- Ag3BiSe4 (space group P-1, triclinic): r2SCAN+rVV10 ΔEf -0.1 eV/atom
- Ti2ZnN (space group R-3m, rhombohedral): r2SCAN V/N 13 Å3/atom
- Ag2BeSnTe4 (space group I-42m, tetragonal): r2SCAN ρ 5.84 g/cm³, energy relative to competing phases 32 meV per atom, E_coh 2.93 eV/atom, electronic density of states at the Fermi level N(EF) 0.06 per eV per atom
- GaAlTe2Se (space group Cc, monoclinic): HSE06 ΔEf -0.6 eV/atom
- LaAuO2(11-20) surface (space group P6_3/mmc, hexagonal): r2SCAN surface energy σ 0.8 J/m²
- Dy4Hg (space group I4/mmm, tetragonal): r2SCAN (remark: 4f moments left out) magnetic moment per atom 0.2 μB/atom
- ZrNi4Pd(211) surface (space group F-43m, cubic): r2SCAN surface energy σ 2.4 J/m²
- Ag16MnGe7O24 (space group P1, triclinic): HSE06 ΔEf -0.9 eV/atom
- scheelite-type ScVO4, Ni on the Sc site: r2SCAN, against HSE06's band edges depth of the donor charge transition level from the CBM 2.97 eV, acceptor level above the VBM 1.19 eV, deepest defect level measured from the nearest band edge 1.19 eV
- La3BiO6(010) surface (space group C2/c, monoclinic): r2SCAN surface energy σ 0.4 J/m²
- SmLuO3(001) surface (space group Pnma, orthorhombic): r2SCAN surface energy σ 1.4 J/m²
- NaTbP2S6(011) surface (space group P-1, triclinic): r2SCAN surface energy σ 0.1 J/m²
- Ca2AgAu2 (space group Immm), (011) surface: r2SCAN work function Φ 2.9 eV
- BaAs2 (space group Pc, monoclinic): r2SCAN magnetic moment per atom 0.0 μB/atom
- Cs3In2I7 (space group C2/m, monoclinic): HSE06 calculated Eg (direct) 2.45 eV, calculated E_gap with SO coupling 2.25 eV
- Ca7FeTa32O88 (space group C2): r2SCAN ρ 7.60 g/cm³, energy relative to competing phases 7 meV per atom, E_coh 7.26 eV/atom
- Hf2Mn (space group I4/mcm, tetragonal): r2SCAN+rVV10 ρ 12.03 g/cm³, E_coh 5.60 eV/atom, electronic density of states at the Fermi level N(EF) 1.088 per eV per atom
- CrTi3Se8 (space group R-3m, rhombohedral): r2SCAN+rVV10 (remark: the magnetic order is undecided) maximum atomic magnetic moment μ_max 2.71 μ_B, magnetization 0.00 T, magnitude of the spin polarization at the Fermi level 0.00 %, E(lowest non-FM order) − E(FM) -3 meV per magnetic atom
- Sc2MnNi3 (space group P63/mmc), (10-10) surface: r2SCAN surface energy σ 1.9 J/m²
- InSe3 (space group P1, triclinic): r2SCAN+rVV10 ρ 5.05 g/cm³, energy relative to competing phases 63 meV per atom, E_coh 3.05 eV/atom
- CdAlAsSe (space group R3m), (11-20) surface: r2SCAN+rVV10 electron affinity (semilocal DFT) 4.09 eV, semilocal ionization energy 5.71 eV
- Sr3Ta4O12 (space group Im-3m), (211) surface: r2SCAN surface energy σ 1.4 J/m²
- TlAlI4 (space group P2_1/c, monoclinic): r2SCAN+rVV10 incompressibility 11 GPa
- BaCu3O4(001) surface (space group Cmmm, orthorhombic): r2SCAN (remark: may be polar) surface energy σ 0.8 J/m²